Calculated properties

crystal & symmetry & functional & result & observed \\
\hline
SrBe3O4 & P-62c & DFT-r2SCAN & ordinary refractive index 1.721; refractive index for light polarized along the c axis 1.736 & - \\
orthorhombic Mg2InSbN4 & Pmn21, #31 & DFT-r2SCAN & index of refraction for a-polarized light 2.385; refractive index for light polarized along the b axis 2.257; refractive index for light polarized along the c axis 2.368 & - \\
liberite (lithium beryllium silicate) & - & DFT-r2SCAN & RI for light linearly polarised in the direction θ = 4° (from z), φ = 0° (from x) 1.624; refractive index for light polarized along the b axis 1.635; RI for light linearly polarised in the direction θ = 86° (from z), φ = 180° (from x) 1.640 & refractive index = 1.638 (liberite, at 589 nm, greatest principal value) \\
trigonal calcium carbonate & P321, #150 & DFT-r2SCAN & ordinary refractive index 1.672; refractive index for light polarized along the c axis 1.504 & CaCO3 (calcite): refractive index = 1.658 (single crystal, in the basal plane, visible light, exact wavelength uncertain); CaCO3 (calcite, R-3c): refractive index = 1.486 (at 589 nm, along c, 293 K) \\
SrGeN2 & I-42d & DFT-r2SCAN & ordinary refractive index 2.332; refractive index for light polarized along the c axis 2.222 & - \\
triclinic Be2(BO3)(OH)·H2O & P1, #1 & DFT-r2SCAN & RI for light linearly polarised in the direction θ = 4° (from z), φ = −84° (from x) 1.486; RI for light linearly polarised in the direction θ = 86° (from z), φ = 89° (from x) 1.573; index of refraction for a-polarized light 1.604 & Be2(BO3)(OH)(H2O) (berborite): refractive index = 1.58 (at 589 nm, in the basal plane) \\
monoclinic Ba3SrN2F2 & Cm, #8 & DFT-r2SCAN & RI for light linearly polarised in the direction θ = 84° (from z), φ = 0° (from x) 2.052; refractive index for light polarized along the b axis 2.267; RI for light linearly polarised in the direction θ = 6° (from z), φ = 180° (from x) 2.282 & - \\
hexagonal Tb3WO6(BO3) & P63, #173 & DFT-r2SCAN & ordinary refractive index 2.023; refractive index for light polarized along the c axis 2.050 & - \\
orthorhombic SrAg2SiS4 & I222, #23 & DFT-r2SCAN & index of refraction for a-polarized light 2.485; refractive index for light polarized along the b axis 2.423; refractive index for light polarized along the c axis 2.272 & - \\
orthorhombic ordered W0.5Mo0.5S2 & Cmm2, #35 & r2SCAN and r2SCAN+rVV10 & index of refraction for a-polarized light 3.725; refractive index for light polarized along the b axis 2.305; refractive index for light polarized along the c axis 3.696 & - \\
Ca2MgSb2 & Cmc21 & DFT-r2SCAN & index of refraction for a-polarized light 3.048; refractive index for light polarized along the b axis 3.060; refractive index for light polarized along the c axis 3.009 & - \\
YCd4O(BO3)3 & Cm & DFT-r2SCAN & RI for light linearly polarised in the direction θ = 20° (from z), φ = 180° (from x) 1.851; refractive index for light polarized along the b axis 1.892; RI for light linearly polarised in the direction θ = 70° (from z), φ = 0° (from x) 1.926 & - \\
rhombohedral BaSrNF & R3m, #160 & DFT-r2SCAN & ordinary refractive index 2.304; refractive index for light polarized along the c axis 1.970 & - \\
tetragonal SrCaSi2P4 & I-4, #82 & DFT-r2SCAN & ordinary refractive index 2.989; refractive index for light polarized along the c axis 2.808 & - \\
VO2F & Cc & DFT-r2SCAN & RI for light linearly polarised in the direction θ = 54° (from z), φ = 0° (from x) 1.966; refractive index for light polarized along the b axis 2.125; RI for light linearly polarised in the direction θ = 36° (from z), φ = 180° (from x) 2.500 & - \\
tetragonal ordered Mg0.5Cd0.5Se & P-4m2, #115 & DFT-r2SCAN & ordinary refractive index 2.279; refractive index for light polarized along the c axis 2.267 & - \\